Simulation summary

LaN2Th (R-3m) by DFT (r2SCAN) => Th 5f orbital occupancy per atom 0.6, centre of gravity of the occupied Th 5f states with respect to the Fermi energy -2.61 eV, N 2p orbital occupancy per atom 3.9, centre of gravity of the occupied N 2p states with respect to the Fermi energy -3.09 eV
C8H10BrN3O2 (Cc) by r2SCAN+rVV10 => stiffness coefficient c11 41.2 GPa, stiffness coefficient c12 18.0 GPa, stiffness coefficient c13 10.1 GPa, stiffness coefficient c22 66.6 GPa, stiffness coefficient c23 8.8 GPa, stiffness coefficient c33 21.0 GPa
FeIr2Rh (P4/mmm) by DFT (r2SCAN) => DOS(EF) 0.88 per eV per atom
F7Mn6O5 (P1) by r2SCAN+U shifted to the HSE06 gap => long-wavelength refractive index 2.13, high-frequency dielectric constant 4.55, n(589 nm) 2.71, zero-frequency electronic birefringence Δn(0) 0.391, Δn at 589 nm 1.385, direct-transition absorption onset at α = 1 × 10⁴ cm⁻¹ 2.00 eV
Mn5P4 (I4/m) by DFT (r2SCAN) => EFG Vzz (P) -1.88 ×10²¹ V/m², EFG asymmetry parameter η at the P site 0.47
CuLaZn (P-62m) by DFT (r2SCAN) => imaginary part of the dielectric constant due to interband transitions at 0.5 eV 120, imaginary part of the dielectric constant due to interband transitions at 0.75 eV 63, imaginary part of the dielectric constant due to interband transitions at 1 eV 40, imaginary part of the dielectric constant due to interband transitions at 1.25 eV 29, imaginary part of the dielectric constant due to interband transitions at 1.5 eV 20, imaginary part of the dielectric constant due to interband transitions at 2 eV 20
AlFe3Zr2 (P6_3/mmc) by DFT (r2SCAN) => ΔHf -0.31 eV per atom
PtSbTm (F-43m) by hybrid DFT (HSE06) (remark: 4f levels left out) => calculated electronic band gap 0.61 eV
GaIrNi14 (Amm2) by DFT (r2SCAN) => ωp 4.03 eV, Fermi-surface rms average of vF 2.45 ×10⁵ m/s, interconnect figure of merit ρλ 9.63 ×10⁻¹⁶ Ω m², minimum plasma energy ħω_p 3.66 eV, maximum Drude plasma frequency 4.50 eV, ρλ along the most favorable axis 8.60 ×10⁻¹⁶ Ω m²
Br5CaGeNa (C2/c) by r2SCAN+rVV10 => distance to the convex hull 77 meV/atom, cohesive energy (E_coh) 3.30 eV per atom, ρ 3.48 g cm⁻³
Sr2MgAu4In3 (P-4m2) by DFT (r2SCAN) => hyperbolic window width 0.00 eV, mean imaginary dielectric constant ε₂ due to interband transitions at wavelengths of 800 to 2500 nm 34
BaBiO6Sb (P-31c) by DFT (r2SCAN) => EFG Vzz (O) -9.14 ×10²¹ V/m², EFG asymmetry parameter η at the O site 0.94, abs(CQ) for O 5.66 MHz, highest zero-field quadrupole resonance frequency of the O nuclei 1.51 MHz